| compound | space group | functional | theoretical VBM–CBM gap [eV] |
|---|---|---|---|
| orthorhombic Nb36CrSi23 | Pmm2 | r²SCAN | 0.0 |